DFT results

r²SCAN gives orthorhombic Ra2GeO4 (Cmce, orthorhombic) a magnetic moment of 0.00 μ_B/atom. r²SCAN+rVV10 predicts that monoclinic Mg2K3SbO6 (001) (C2/m, monoclinic) has an ionisation potential from a semi-local functional of 1.25 eV and an E_vac − E_CBM (semilocal DFT) of -2.78 eV. r²SCAN+D4 predicts that trigonal Sc2CI2 (P-3m1, trigonal) has a B0 of 40 GPa. HSE predicts that tetragonal TiIn2Te4 (I-4, tetragonal) has a calculated bandgap energy of 1.32 eV. r²SCAN+rVV10 predicts that orthorhombic SnMg30Se32 (Amm2, orthorhombic) has an atomic volume of 20.7 Å3/atom. r²SCAN predicts that rhombohedral Sn24Pb2Cu27Sb4 (R-3m, rhombohedral) has a B0 of 83 GPa. r²SCAN+rVV10 predicts that orthorhombic Hf2Si3Te (Cmcm, orthorhombic) has a B0 of 72 GPa. r²SCAN predicts that monoclinic Mo4TaHfMg13CuN20 (P2_1, monoclinic) has a crystallographic density Dx of 4.53 g/cm3, a decomposition energy (negative if stable) of 64 meV atom⁻¹ and a crystal binding energy relative to isolated atoms of 4.98 eV/atom. r²SCAN predicts that the (100) surface of MgGaAl (Pnma) has a surface formation energy of 0.83 J m⁻². r²SCAN+rVV10 gives orthorhombic BiSbO2F2 (Pnma, orthorhombic) an atomic volume of 14.3 Å3/atom. HSE gives monoclinic Cr3Ni2O12 (P2_1/c, monoclinic) a calculated bandgap energy of 2.02 eV. r²SCAN predicts that monoclinic Cu6Mg6Sr6Ba3As4P8 (011) (C2/m, monoclinic) has a surface formation energy of 0.82 J m⁻². r²SCAN+rVV10 gives tetragonal Li8Zn4GaGe2VS16 (110) (P-42m, tetragonal) (remark: a learned potential puts a cut that couldn't be used 0.12 J/m² lower) an ionisation potential from a semi-local functional of 6.19 eV and an E_vac − E_CBM (semilocal DFT) of 4.26 eV. r²SCAN+rVV10 gives tetragonal AlSr2O3I (P4/nmm, tetragonal) an atomic volume of 17.5 Å3/atom. the study of adsorption in HSE06 (starting from r²SCAN's structures) predicts that rhombohedral WZrC2 (10-14) (R-3m, rhombohedral) has a hydrogen adsorption energy calculated with the HSE06 hybrid functional of -0.13 eV, a nitrogen adsorption energy calculated with the HSE06 hybrid functional of -0.39 eV and a HSE06 adsorption energy difference ΔE_H* − ΔE_N* of 0.26 eV. HSE06+D3 gives WMoSe2S2 (Cmc21) a magnetic moment of 0.00 μ_B/atom.